Calculations on Ti₂Ge (titanium germanide) (space group #140) with r2SCAN yield a density of states within about 0.4 eV of the Fermi level of 0.567 states/eV per atom and a highest zone-centre vibration of the computed cell of 343.6 cm⁻¹. Calculations on BaCuSnSb (barium copper tin antimonide) (space group #63) with MACE-MPA-0 (machine-learned potential) yield a formation energy of -0.51 eV/atom.